Calculated properties

* Nb₆BC₃ (space group C2, no. 5), neutral vacant Nb site (site 4 of 4), 30-atom cell: LDA density of states within about 0.4 eV of the Fermi level 0.420 states/eV per atom
* Si₂CGe (space group Pmc2₁, no. 26), P atom occupying a Ge lattice site, 12.5% P: r2SCAN+SOC density of states within about 0.4 eV of the Fermi level 0.117 states/eV per atom
* MoMn₂Si (space group Fm3̄m, no. 225): rev-vdW-DF2 (remark: doubtful) density of states within about 0.4 eV of the Fermi level 0.470 states/eV per atom
* Mn₂Al₂PbGe (space group P4mm, no. 99), Mo atom occupying a Mn lattice site, 12.5% Mo: PBE+rVV10L density of states within about 0.4 eV of the Fermi level 0.494 states/eV per atom, spin polarisation near the Fermi level -23.02 %, net spin moment of the cell 15 μB, largest spin moment on one atom 2.165 μB
* lautite (CuAsS) (space group Pnma): BLYP density of states within about 0.4 eV of the Fermi level 0.084 states/eV per atom
* C15 HfNi2 (space group Fd-3m): revPBE density of states within about 0.4 eV of the Fermi level 0.762 states/eV per atom
* ZrTiSi₄ (space group Pmmn, no. 59): LDA density of states within about 0.4 eV of the Fermi level 0.263 states/eV per atom
* NiPS (space group P213): PBE density of states within about 0.4 eV of the Fermi level 0.519 states/eV per atom
* AgCdSb (space group F-43m): LDA (remark: doubtful) density of states within about 0.4 eV of the Fermi level 0.355 states/eV per atom
* ScN (space group I4/mmm, no. 139), Si atom occupying a N lattice site, under -1% of biaxial strain in the (001) plane, 1 in 16: PBE (remark: doubtful) density of states within about 0.4 eV of the Fermi level 0.168 states/eV per atom
* Sn₃SiGe₄ (space group P4̄3m, no. 215): PBE density of states within about 0.4 eV of the Fermi level 0.062 states/eV per atom
* NaCl-type GaTe, neutral vacant Te site, 32-atom cell: revPBE density of states within about 0.4 eV of the Fermi level 0.398 states/eV per atom
* antifluorite Ir₂P, Te atom occupying a P lattice site, 1 in 8: rSCAN density of states within about 0.4 eV of the Fermi level 0.271 states/eV per atom
* Ta₂Nb₃N₅ (space group P6̄m2, no. 187), neutral vacant Ta site, 40-atom cell: PBE density of states within about 0.4 eV of the Fermi level 0.212 states/eV per atom
* Pt2Pd2GeSn (space group Pmmm), In substituting for Pd, 25% In: PBEsol density of states within about 0.4 eV of the Fermi level 0.364 states/eV per atom
* NbMo₃As₄ (space group Pm, no. 6), neutral vacant Mo site (site 1 of 3), under -1% of biaxial strain in the (001) plane (on the ordered crystal's own axes), 32-atom cell: r2SCAN+rVV10 density of states within about 0.4 eV of the Fermi level 0.471 states/eV per atom
* MoP (space group P3m1): AM05 density of states within about 0.4 eV of the Fermi level 0.417 states/eV per atom
* Rh3Al (space group P63/mmc), Cd substituting for Al, 1 in 6: WC density of states within about 0.4 eV of the Fermi level 1.032 states/eV per atom
* Pt₅Ni₃Ge₂Si₆ (space group Pm, no. 6), neutral vacant Ni site (site 2 of 3), 32-atom cell: WC density of states within about 0.4 eV of the Fermi level 0.306 states/eV per atom
* In₂GaSb₃ (space group P3m1, no. 156), Sn atom occupying an In lattice site (site 2 of 2), 1 in 8: PBEsol (remark: doubtful) density of states within about 0.4 eV of the Fermi level 0.138 states/eV per atom
* Pt2Mo-type VNi₂, Nb atom occupying a vanadium lattice site, under -0.5% of biaxial strain in the (100) plane, 20% Nb: WC density of states within about 0.4 eV of the Fermi level 0.848 states/eV per atom
* HfSnTe₃S (space group Pm, no. 6): r2SCAN+rVV10 density of states within about 0.4 eV of the Fermi level 0.249 states/eV per atom
* WZrSe4, sheet: PBE density of states within about 0.4 eV of the Fermi level 0.528 states/eV per atom
* MoIrCuAl6 (space group Cm), Au substituting for Cu, 1 in 4: r2SCAN density of states within about 0.4 eV of the Fermi level 0.425 states/eV per atom
* WGeSi (space group I4mm, no. 107), Ga atom occupying a Si lattice site, 1 in 9: PBE density of states within about 0.4 eV of the Fermi level 0.231 states/eV per atom
* Hf₂ZrNb₂S₁₀, Sb atom occupying a S lattice site (site 6 of 10) in a sheet, 10% Sb: PBEsol density of states within about 0.4 eV of the Fermi level 0.336 states/eV per atom
* Sn₄Bi₂Se₇ (space group C2/m, no. 12): LDA (VWN) (remark: doubtful: the average over energy may be far from the value at the Fermi level itself, and can even change the other way) density of states within about 0.4 eV of the Fermi level 0.165 states/eV per atom
* MoReS₂Te₂ (space group Imm2, no. 44): PBE density of states within about 0.4 eV of the Fermi level 0.397 states/eV per atom
* NaHgH₃ (space group Pm3̄m, no. 221): PBEsol density of states within about 0.4 eV of the Fermi level 0.109 states/eV per atom, highest zone-centre vibration of the computed cell 1183 cm⁻¹
* Ru4Co2CuNiAl4 (space group C2/m): LAK density of states within about 0.4 eV of the Fermi level 0.642 states/eV per atom, spin polarisation near the Fermi level -17.70 %, largest spin moment on one atom 1.816 μB
* eta2-AlCu (space group C2/m): PBEsol density of states within about 0.4 eV of the Fermi level 0.201 states/eV per atom
* Cs₂BaHfS₄ (space group P3̄m1, no. 164): WC density of states within about 0.4 eV of the Fermi level 0.688 states/eV per atom